Within transition-state theory on r2SCAN+rVV10, one Se atom on free-standing monolayer 1H-WS2 with two S vacancies, one in each face and as close as they can be (remark: not checked against measurements; bonds of the sheet break open; assumes that the spin changes freely; rough, by a factor of ten or more; no tunnelling) is found to have a log₁₀ of the rate in s⁻¹ of crossing the membrane's permeation barrier from the landing site (T = 25 °C) of -60.5, a log10 ν₀ for crossing through the sheet from the landing site, 25 °C (ν₀ in s⁻¹) of 12.4, a log₁₀ of the rate in s⁻¹ of crossing the membrane's permeation barrier from the landing site (T = 400 °C) of -19.8 and a log10 ν₀ for crossing through the sheet from the landing site, 400 °C (ν₀ in s⁻¹) of 12.4. Within transition-state theory on RPBE-D3(0) on r2SCAN+rVV10 geometries, one C atom on free-standing monolayer 1H-WS2 with two S vacancies, one in each face and as close as they can be (remark: not checked against measurements; bonds of the sheet break open; only between two bound sites, not for getting free; leaving the opening costs more; rough, by a factor of ten or more; no tunnelling) is found to have a log₁₀ of the rate in s⁻¹ of crossing the membrane's permeation barrier from the landing site (T = 25 °C) of 3.3 and a log₁₀ of the rate in s⁻¹ of crossing the membrane's permeation barrier from the landing site (T = 400 °C) of 8.8. Within transition-state theory on HSE06-D3(BJ) on r2SCAN+rVV10 geometries, one F atom on suspended graphene with a hexagonal hexavacancy whose 6 edge carbons are substituted with O (remark: not checked against measurements; an electronic state is unsure; rough, by a factor of ten or more; no tunnelling) is found to have a log₁₀ of the rate in s⁻¹ of crossing the membrane's permeation barrier from the landing site (T = 25 °C) of -20.0 and a log₁₀ of the rate in s⁻¹ of crossing the membrane's permeation barrier from the landing site (T = 400 °C) of -1.3. Within transition-state theory on RPBE-D3(0) on r2SCAN+rVV10 geometries, one hydrogen atom on suspended monolayer 1H-WSe2 with a single top-side selenium vacancy (remark: not checked against measurements; the highest hop lies on one face, not in the crossing; rough, by a factor of ten or more; no tunnelling) is found to have a log10 of the penetration rate constant in s⁻¹ from the landing site when arriving from above, 25 °C of -26.4 and a log10 of the penetration rate constant in s⁻¹ from the landing site when arriving from above, 400 °C of -4.3. one Ar atom on free-standing monolayer 1H-WSe2 with one Se vacancy in the upper face was studied in transition-state theory on HSE06-D3(BJ) on r2SCAN+rVV10 geometries (remark: not checked against measurements; bonds of the sheet break open; new bonds form within the sheet; rough, by a factor of ten or more; no tunnelling), where its log10(rate/s⁻¹) for single-pore barrier crossing from the gas (p = 1 bar, T = 25 °C) equals -142.9 and its log10(rate/s⁻¹) for single-pore barrier crossing from the gas (p = 1 bar, T = 400 °C) equals -60.0. one B atom on free-standing monolayer 1H-WS2 with one S vacancy in the upper face was studied in transition-state theory on rev-vdW-DF2 on r2SCAN+rVV10 geometries (remark: not checked against measurements; bonds of the sheet break open; only between two bound sites, not for getting free; rough, by a factor of ten or more; no tunnelling), where its log10 of the penetration rate constant in s⁻¹ from the landing site when arriving from above, 25 °C equals -36.2 and its log10 of the penetration rate constant in s⁻¹ from the landing site when arriving from above, 400 °C equals -8.8. Within transition-state theory on rev-vdW-DF2 on r2SCAN+rVV10 geometries, one Xe atom on free-standing graphene with a six-atom hole (one ring) (remark: not checked against measurements; rough, by a factor of ten or more; no tunnelling) is found to have a log10(rate/s⁻¹) for single-pore barrier crossing from the gas (p = 1 bar, T = 25 °C) of 3.1 and a log10(rate/s⁻¹) for single-pore barrier crossing from the gas (p = 1 bar, T = 400 °C) of 4.8. one helium atom on suspended monolayer 1H-WSe2 with a single top-side selenium vacancy was studied in transition-state theory on r2SCAN+rVV10 (remark: not checked against measurements; rough, by a factor of ten or more; no tunnelling), where its log10(rate/s⁻¹) for single-pore barrier crossing from the gas (p = 1 bar, T = 25 °C) equals -80.7, its log10 A (through-sheet barrier-crossing prefactor A in s⁻¹ per opening, from gas at 1 bar, 25 °C) equals 5.5, its log10(rate/s⁻¹) for single-pore barrier crossing from the gas (p = 1 bar, T = 400 °C) equals -32.1 and its log10 A (through-sheet barrier-crossing prefactor A in s⁻¹ per opening, from gas at 1 bar, 400 °C) equals 6.1. Within transition-state theory on HSE06-D3(BJ) on r2SCAN+rVV10 geometries, an isolated Br atom on free-standing pristine single-layer 1H-MoS2 (remark: not checked against measurements; bonds of the sheet break open; new bonds form within the sheet; the top may be in a higher spin state; the atom probably desorbs more easily than it passes; rough, by a factor of ten or more; no tunnelling) is found to have a log₁₀ of the rate in s⁻¹ of crossing the membrane's permeation barrier from the landing site (T = 25 °C) of -127.7 and a log₁₀ of the rate in s⁻¹ of crossing the membrane's permeation barrier from the landing site (T = 400 °C) of -50.3.